First-principles data

LAK on r²SCAN geometries predicts that an O atom (bonded to 2 In and 2 Ga at 1.87 to 2.34 Å) in amorphous In-Ga oxide (In:Ga = 1:2) (defect-free, quenched sample 5) (remark: such values missed their lab check; a learned potential made the glass) has an oxygen-17 quadrupolar coupling C_Q of -2.66 MHz.
HSE06 on r²SCAN geometries predicts that an O atom (bonded to 2 Ga and 1 Zn; 2.79 Å from the defect) at an O vacancy (charge 0; the missing O was bonded to 3 Ga; nearest metals Ga at 1.3 Å, Ga at 1.4 Å, Ga at 3.0 Å, Ga at 3.2 Å and Ga at 3.5 Å) in amorphous ternary oxide containing gallium and zinc in a mole ratio of 5 to 1 (remark: such values missed their lab check; a learned potential made the glass; includes a lasting rearrangement of the glass) has an oxygen-17 quadrupolar coupling C_Q of -5.84 MHz.
LAK on r²SCAN geometries gives an O atom (bonded to 1 Ga and 2 Zn; 3.31 Å from the defect) at an O vacancy with one H 4.2 Å away (charge -1; as H on metal; the missing O was bonded to 1 Ga and 3 Zn; the metals nearest to the vacant site are Zn at 1.4 Å, Zn at 1.4 Å, Zn at 1.6 Å, Zn at 3.4 Å and Zn at 3.4 Å) in amorphous indium gallium zinc oxide with an atomic ratio of In:Ga:Zn = 1:3:6 (remark: such values missed their lab check; a learned potential made the glass; metals trap two of the electrons, and in HSE06 such forms are almost never as stable as charge +1) an oxygen-17 quadrupolar coupling C_Q of 4.93 MHz.
LAK on r²SCAN geometries predicts that an O atom (bonded to 1 In and 2 Ga at 1.84 to 2.16 Å) in amorphous In-Ga oxide (In:Ga = 1:5) (defect-free, quenched sample 4) (remark: such values missed their lab check; a learned potential made the glass) has an oxygen-17 quadrupolar coupling C_Q of 5.57 MHz.
LAK on r²SCAN geometries gives an O atom (bonded to 1 In and 2 Zn; 3.07 Å from the defect) at an O vacancy holding one H (charge -1; as H on metal; the missing O was bonded to 1 In and 2 Zn; nearest metals Zn at 1.7 Å, In at 1.9 Å, Zn at 2.0 Å, Zn at 3.1 Å and Zn at 3.4 Å) in amorphous ternary oxide containing indium and zinc in a mole ratio of 1 to 1 (remark: such values missed their lab check; a learned potential made the glass; it may ionize in a larger cell; metals trap two of the electrons, and in HSE06 such forms are almost never as stable as charge +1) an oxygen-17 quadrupolar coupling C_Q of 4.61 MHz.
r2SCAN predicts that an O atom (bonded to 1 In and 2 Ga; 3.39 Å from the defect) at an O vacancy holding one H (charge -1; as H on metal; the missing O was bonded to 1 In, 2 Ga and 1 Zn; nearest metals Ga at 1.7 Å, Zn at 2.1 Å, In at 2.3 Å, Ga at 2.6 Å and Ga at 3.4 Å) in amorphous indium gallium zinc oxide with an atomic ratio of In:Ga:Zn = 1:4:1 (remark: such values missed their lab check; a learned potential made the glass; metals trap two of the electrons, and in HSE06 such forms are almost never as stable as charge +1; includes a lasting rearrangement of the glass) has an oxygen-17 quadrupolar coupling C_Q of 5.20 MHz and an EFG asymmetry parameter η of 0.68.
LAK on r²SCAN geometries predicts that an O atom (bonded to 2 In and 1 Ga at 1.90 to 2.18 Å) in amorphous In-Ga oxide (In:Ga = 3:1) (defect-free, quenched sample 7) (remark: such values missed their lab check; a learned potential made the glass) has an oxygen-17 quadrupolar coupling C_Q of 4.20 MHz.
LAK on r²SCAN geometries predicts that an O atom (bonded to 3 In and 1 Zn; 2.91 Å from the defect) at interstitial H (charge +1; as a hydroxyl; nearest metals In at 2.6 Å, Zn at 2.7 Å, In at 2.7 Å, Ga at 2.7 Å and In at 3.0 Å) in amorphous In-Ga-Zn oxide (In:Ga:Zn = 2:1:2) (remark: such values missed their lab check; a learned potential made the glass) has an oxygen-17 quadrupolar coupling C_Q of 2.00 MHz.